Compound, Case, Method, Remark, Result
bare Ru(0001) slab, "F atom (bonded to 3 Ru of the surface; one of 2 alike) of reacted XeF2 (split into Xe (on Ru) and 2 × F (on Ru)), coverage 0.99 per nm²", r²SCAN on r²SCAN+rVV10 geometries, other products may be lower, "F Bader charge (ground state) -0.68 e; final-state Bader charge of F, including the core-hole charge -0.06 e; Bader electrons gained by the adsorbate upon core-hole creation (overestimates the charge transfer) 0.41; initial-state ΔBE(F 1s) range across like atoms (max − min) 0.09 eV"
melt-quenched amorphous InGaZnO4 (quench rate 270 K/ps), "O atom (bonded to 1 In and 2 Zn; 2.09 Å from the defect) at an O vacancy holding two H (charge 0; as two H on metals; the missing O was bonded to 1 In, 1 Ga and 2 Zn; nearest metals Ga at 1.9 Å, Zn at 2.1 Å, Zn at 3.1 Å, In at 3.3 Å and In at 3.4 Å)", DFT-r2SCAN, not checked against measurements; a learned potential made the glass; includes a lasting rearrangement of the glass; with the core hole its sign may differ, "initial-state O 1s core-level shift (CLS) from the mean O binding energy in the defect-free film -0.47 eV; O 1s BE shift (initial state only, same atom, defective minus pristine) -0.02 eV"
β-lithium aluminide, r2SCAN structure, DFT-r2SCAN, -, ρ₀λ product (constant mean free path approximation) 42.2 ×10⁻¹⁶ Ω m²
zincblende SiGe, "O in an interstitial position (O_i), an ordered alloy, charge 0, Cs symmetry", HSE06 at r²SCAN's lattice, -, "O–Si bond length at the defect (64-site supercell, single k-point) 1.604 Å"
RP-type layered perovskite Ca2ZrO4, "(001) film at +2% biaxial strain, space group Pbca, the ideal Ruddlesden-Popper cell's axes a ≤ b, single domain at 0 K and fixed strain", r²SCAN+rVV10 with PBEsol's Born charges and ε∞, not checked against measurements, cross-plane relative permittivity εr from the D–E chord between ±1 MV/cm 13.8; out-of-plane polarization change ΔP⊥ under an applied field of 1 MV/cm 1.14 μC/cm2; capacitive energy density at 1 MV/cm (E ⊥ film plane) 0.56 J/cm³
reaction Al(C2H5)2(EtCp)* → Al(C2H5)(EtCp)* + C2H5* on Al-terminated RuAl(100), -, optB88-vdW//rev-vdW-DF2, the same calculation in rev-vdW-DF2 missed its lab check, activation barrier relative to the adsorbed reactant 0.67 eV; transition-state energy relative to the gas-phase reactant -1.17 eV
the gas-phase dissociative ionization e⁻ + SeCl(NHMe) → Se(NHMe)⁺ + Cl + 2 e⁻, -, r²SCAN-D4//ωB97X-D3(BJ), not checked against measurements, 0 K thermochemical limit for the reaction 10.73 eV
Zn(OCH2CF3) + Cl⁻ channel of DEA to gaseous ZnCl(OCH2CF3), -, B2GP-PLYP-D3(BJ)//ωB97X-D3(BJ), not checked against measurements, 0 K thermochemical limit for the reaction 0.87 eV
the reaction Ti(NH)Br2* → TiBr2* + NH* on N/Ti-terminated TiN(100), -, r²SCAN+rVV10//rev-vdW-DF2, this method puts whole depositions too far uphill, energy of reaction with all species adsorbed separately 1.96 eV
rutile magnesium fluoride, "As in an interstitial position (As_i), with the pure elements as reservoirs", DFT-HSE06, a lower state may be missing; not checked against measurements, formation energy ΔEf with the Fermi level at the center of the bandgap 6.18 eV; most stable charge state with the Fermi level at midgap 1 e; formation energy in the +3 charge state with the Fermi level at the valence band maximum -6.58 eV; formation energy in the +2 charge state with the Fermi level at the valence band maximum -3.13 eV; formation energy in the +1 charge state with the Fermi level at the valence band maximum 1.44 eV; formation energy in the 0 charge state with the Fermi level at the valence band maximum 7.82 eV
oxygen vacancy in amorphous indium–gallium oxide (In:Ga atomic ratio 1:5), mean over samples, r²SCAN + transition-state theory, a learned potential made the glass; not checked against measurements, "log10 of the defect diffusion coefficient in cm²/s at 100 °C, with the Fermi level at the CBM and trapping at charge 0 -22.1; log10 of the defect diffusion coefficient in cm²/s at 200 °C, with the Fermi level at the CBM and trapping at charge 0 -17.8; log10 of the defect diffusion coefficient in cm²/s at 300 °C, with the Fermi level at the CBM and trapping at charge 0 -15.0; log10 of the defect diffusion coefficient in cm²/s at 400 °C, with the Fermi level at the CBM and trapping at charge 0 -13.0"
single Hf vacancy at the mixed Hf/Si-terminated HfSi(001) surface (FeB type), "ideal cut, lowest-energy termination", DFT-PBEsol, the same calculation in r2SCAN missed its lab check on pure metals' adatoms; a lower path may exist; this ideal face wouldn't be stable in equilibrium, "barrier height for migration crosswise to [010] 3.34 eV; Ea of diffusion ⊥ [010], formation energy included, stoichiometric crystal at 300 °C 4.02 eV"
m-hafnium oxide, "Br at the O position (BrO), on the 4e site with 3 Hf + 1 O neighbours at a mean 2.19 Å", DFT-HSE06, a further charge may be stable; this method missed its lab check, most positive thermodynamically stable charge state 1 e; lower end of the stable charge-state range 0.00 e
adsorbed HI on bare Mo(110), "coverage 0.89 per nm², intact", rev-vdW-DF2, "the same calculation in r2SCAN+rVV10 missed its lab check; at best metastable, as a reacted form is lower in r2SCAN+rVV10", "adsorption energy, defined as E(adsorbate/surface) − E(surface) − E(free adsorbate) -0.92 eV"
chlorine–manganese neutral-atom pair in isolation, "lowest electronic state found, relative to the separate atoms", scalar-relativistic LDA, not checked against measurements, interaction energy ΔE_int at 1.1 Å 38.84 eV; interaction energy ΔE_int at 1.2 Å 23.75 eV; interaction energy ΔE_int at 1.3 Å 13.67 eV; interaction energy ΔE_int at 1.4 Å 6.948 eV; interaction energy ΔE_int at 1.5 Å 2.495 eV; interaction energy ΔE_int at 1.6 Å -0.392 eV
solid Mo(C11H19N2)2(NtBu)O (C11H19N2 has SMILES CC(C)(C)c1cc(C(C)(C)C)[n-]n1), "molecular crystal, space group P-1, 2 formula units per primitive cell", PBE0-D4//rev-vdW-DF2, the same calculation in rev-vdW-DF2 missed its lab check on differences between like compounds, sublimation energy excluding zero-point and thermal contributions 132.8 kJ mol⁻¹; approximate solid-to-gas enthalpy change at 298 K (static energy change − 2RT) 127.9 kJ mol⁻¹; ΔE_disp (D4 part of the static sublimation energy) 163.2 kJ mol⁻¹